First-principles data

At the HSE level, WMo [P42/mmc] shows a calculated VBM–CBM gap of 0.0 eV.